Simulation summary

DFT (r2SCAN) gives the (112) surface plane of PbPd$_2$BaAs in P4/nmm, tetragonal a work function Φ of 3.53 eV.
RPBE gives the (10-1) surface of Pd16B3 in C2/c a work function Φ of 4.28 eV.